Calculations on N on Si's site near the interface of nitrided SiO2 on Si(001) (2.6 Å into the Si from interface 1) with r2SCAN meta-GGA (remark: one site in one model; shallow levels aren't counted; includes a wider rearrangement of the stack) yield a stable charge with the Fermi level at the VBM of Si of 0.00 e and a stable charge with the Fermi level at the CBM of Si of -1 e.